Simulation summary

Calculations on RbNaTa4O12 [F-43m] with PBEsol (remark: doubtful: the cell and its end members may not have kept one structure) yield an alloy formation enthalpy from the Fd-3m parent compounds RbTa2O6 and NaTa2O6 of 0.087 meV per atom.